Calculated properties

PET-OMAD, harmonic (on a structure that the potential relaxed and DFT didn't) run on NbCoP2 (P63/mmc, no. 194), element: Co, at: M finished: lowest optical phonon at Γ (negative if imaginary) by a learned potential = 127 cm⁻¹, highest phonon at Γ without the LO shift by a learned potential = 368 cm⁻¹, lowest phonon among the waves that double the cell (negative if imaginary) by a learned potential = 70 cm⁻¹, most imaginary phonon (negative, or 0 if there is none) by a learned potential = 0 cm⁻¹, top of the phonon spectrum by a learned potential = 391 cm⁻¹, mean phonon frequency by a learned potential = 258 cm⁻¹
perturbation theory (r2SCAN) run on YHTe (P-6m2, no. 187), temperature: 300, bands: hse06, carriers: holes, doping: 19 finished: electronic permittivity, as AMSET was given it = 9.5
HSE06 hybrid DFT run on Pd2SCl2 (I41/amd, no. 141) finished: calculated least direct gap = 2.51 eV
r2SCAN+D4 run on Cu4TiS4 (I-42m, no. 121) finished: density = 4.68 g/cm³, energy above competing phases = -41 meV/atom
r2SCAN+rVV10 run on Li7Ba2Au (I4/mmm, no. 139) finished: net magnetic moment = 0.01 μB/atom
HSE06 hybrid DFT run on lithium yttrium double tungstate (LiYW2O8) (P2/c, no. 13) finished: calculated band gap = 5.12 eV
a learned potential, at 300 K with vibrations, on a structure that the potential relaxed and DFT didn't run on YPdSn (Pnma, no. 62) finished: volume at 300 K with vibrations by a learned potential = 21.64 Å³ per atom
anisotropic Eliashberg theory in r2SCAN run on Hf3Zr3RuIn2 (P-62m, no. 189) finished: superconducting temperature by anisotropic Eliashberg theory in r2SCAN = 5.6 K
r2SCAN meta-GGA run on Ca4In3Si (Im-3m, no. 229) finished: share of sunlight that a flat surface absorbs = 32 %, plasmonic quality −ε1/ε2 at 532 nm = 0.63, reflectance at 532 nm = 57 %, transmittance of daylight through a film 10 nm thick = 39 %, contrast of the reflectance between polarisations at 532 nm = 0 points
HSE06+D3 run on wurtz-stannite AgCd2GaSe4 finished: volume = 25.9 Å³/atom
r2SCAN+rVV10 run on K2AgAuI4 (Fmm2, no. 42) finished: volume = 37.9 Å³/atom
r2SCAN meta-GGA run on RbNaNb2O6 (Amm2) finished: density = 4.91 g/cm³, cohesive energy = 5.88 eV/atom
r2SCAN meta-GGA run on Li2NbN2 (P63/mmc, no. 194) finished: density = 4.83 g/cm³, cohesive energy = 4.81 eV/atom, states at Fermi level = 0.28 per eV per atom
DFT (PBEsol) run on ZrIrBe (Pnma, no. 62) finished: volume = 14.5 Å³/atom
r2SCAN meta-GGA run on B2SO6 (C2, no. 5) finished: electronic permittivity = 2.48
r2SCAN, for the best-conducting or the mean polarisation run on SrOsO3 (Pnma) finished: energy of the lowest plasmon for the best-conducting or the mean polarisation = 1.47 eV
r2SCAN+rVV10 run on CsZnPS4 (P4/n) finished: density = 3.10 g/cm³, energy above competing phases = 31 meV/atom, cohesive energy = 3.47 eV/atom
PBEsol, at 300 K with vibrations run on ScZrGaN (P63mc) finished: volume at 300 K with vibrations by PBEsol = 15.74 Å³ per atom
HSE06 hybrid DFT run on RbTlH2S2 (Pm) finished: calculated least direct gap = 2.73 eV, density = 3.81 g/cm³, energy above competing phases = 10 meV/atom
r2SCAN+rVV10 run on ThSbTe (P4/nmm, no. 129) finished: volume = 29.8 Å³/atom
DFT (PBE) run on SrAu2GeS4 (I222, no. 23) finished: calculated band gap = 1.18 eV
DFT (PBEsol) run on Sc2InTi2N3 (P3m1, no. 156) finished: resistivity at 300 K of a square wire 8 nm wide = 60.0 μΩ cm
r2SCAN meta-GGA run on CaB2C6 (P6/mmm, no. 191) finished: net magnetic moment = 0.00 μB/atom
HSE06+D3 run on GaSeCl (Pnnm, no. 58) finished: net magnetic moment = 0.00 μB/atom
r2SCAN meta-GGA run on LaIr3Be2 (P6/mmm, no. 191) finished: net magnetic moment = 0.00 μB/atom
r2SCAN+rVV10 run on NaGeClF2 (P21/m, no. 11) finished: volume = 18.3 Å³/atom
HSE06 hybrid DFT run on strontium metasilicate (SrSiO3) (Pm-3m, no. 221) finished: calculated band gap = 4.73 eV
r2SCAN+rVV10 run on ordered Sn0.5Ge0.5SiH (P3m1, no. 156) finished: density = 3.71 g/cm³, cohesive energy = 3.52 eV/atom
r2SCAN meta-GGA run on CaAl2Se4 (P4/nbm, no. 125) finished: calculated band gap = 3.10 eV
HSE06 hybrid DFT run on KTlSe (P4/nmm, no. 129) finished: calculated least direct gap = 2.28 eV, density = 5.14 g/cm³, energy above competing phases = 76 meV/atom
r2SCAN+rVV10 run on CsCuCdSb4 (I-4m2, no. 119) finished: density = 5.63 g/cm³, cohesive energy = 2.62 eV/atom, states at Fermi level = 0.167 per eV per atom
r2SCAN meta-GGA run on Mg4Cd2In2Te (I4/mmm, no. 139) finished: share of sunlight that a flat surface absorbs = 17 %, plasmonic quality −ε1/ε2 at 800 nm = 1.42, reflectance at 800 nm = 86 %, transmittance of daylight through a film 10 nm thick = 20 %